According to G0W0 with spin-orbit coupling, Sc₂SnS₄ (Pnma) has a computed E_gap of 2.0 eV.
At the r²SCAN level, YSiBO₅ (P-1) shows a computed E_gap of 6.2 eV.
According to r²SCAN, Ni₂CuSi₂ (Cmcm) has a computed E_gap of 0.0 eV.
At the GW (G0W0 from r²SCAN) level, Mg₃Be₄ON₄ (R-3m) shows a computed E_gap of 6.3 eV.
According to r²SCAN+rVV10, NH4CrCl3 (Cc) has a computed E_gap of 0.4 eV.
At the r²SCAN level, V4PtGa3 (P-4m2) shows a computed E_gap of 0.0 eV.
According to r²SCAN+rVV10, InSbO₃ (P-43m) has a computed E_gap of 1.9 eV.
At the r²SCAN+rVV10 level, CuCoAuSe₃ (P-3m1) shows a computed E_gap of 0.0 eV.
At the HSE level, BiCd₂Cl₇ (P2₁) shows a computed E_gap of 4.3 eV.
According to G0W0 with spin-orbit coupling, BeBrCl (Cmc2₁) has a computed E_gap of 8.5 eV.
According to r²SCAN+rVV10, YZrAsS5 (P212121) has a computed E_gap of 1.6 eV.
At the r²SCAN+rVV10 level, LaAgSb₂O₅ (P-1) shows a computed E_gap of 0.0 eV.
According to r²SCAN+U, Co3(AsO4)2 (P-1) has a computed E_gap of 2.7 eV.
According to HSE, Ca₂HfNb₄O₉ (P4/mmm) has a computed E_gap of 0.0 eV.
According to r²SCAN, HfRu₅Cu₂ (P-6m2) has a computed E_gap of 0.0 eV.
At the DD-r²SCANH with spin-orbit coupling level, HPC-Bi₂O₃ shows a computed E_gap of 2.6 eV. In the lab, Bi2O3 (α, monoclinic, P21/c) shows a band gap of 2.8 eV.